PbCd2ZnSe4 [Pm, no. 6], under biaxial strain of -2.4% in the (001) plane by HSE06 => cell length a 7.262 Å, b-axis length 4.161 Å, unit cell dimension c 7.495 Å, mass density 6.016 g/cm^3, average nearest-neighbor distance ⟨dNN⟩ 2.582 Å, shortest Zn–neighbor distance in the first coordination shell 2.458 Å
ScCu2InO4 [P-3m1] by PBEsol => atomic volume 13.1 A^3/atom